Compound & Symmetry & System & Method & Density of states within about 0.4 eV of the Fermi level [states/eV per atom] \\
\hline
CoTiGe & Pnma, orthorhombic & $\mathrm{Ga_{Ge}}$, sublattice concentration 1/8 & r²SCAN+SOC & 0.689 \\